DFT results

- K2MgHfS4 in P2/m: HSE06 calculated electronic band gap 2.34 eV
- Sr4Al6O12Se in I-43m: r²SCAN B/G ratio 2.54, compressional wave velocity 6.46 km/s, transverse elastic wave velocity vt 3.28 km/s, mean sound velocity vm 3.68 km/s, Debye characteristic temperature 421 K, κph,min 1.1 W/m-K